Formula  System  Theory  Principal ¹³C hyperfine coupling constant of smallest magnitude [MHz]  ¹³C hyperfine principal value A2 (intermediate in magnitude) [MHz]  Largest-magnitude principal component of the carbon-13 HFC tensor [MHz]  Core spin-polarisation contribution to the ¹³C Fermi contact term [MHz]
cubic diamond (carbon)  substitutional Ir (Ir(C)), charge 0, spin 1/2, about C3v symmetry, nucleus: C with 3 C at 1.50 Å and 1 Ir at 1.84 Å, 1.84 Å from the atom with the most spin  HSE06  14.0  14.0  116  -40.9